Simulation summary

cubic perovskite KBiO3 (Pm-3m) by PBE (remark: without LO-TO splitting) -> highest Γ-point phonon frequency 499 1/cm
Y2InGaSe6 (P-6m2), at 2 GPa by LDA -> computed band gap 0.0 eV